Crystal, Method, Remark, Energy of reaction with all species adsorbed separately [eV]
reaction Al(MeCp)Cl* → Al(MeCp)* + Cl* on Al-terminated D023-ZrAl3(110), RPBE//rev-vdW-DF2, this method puts whole depositions too far uphill, -0.26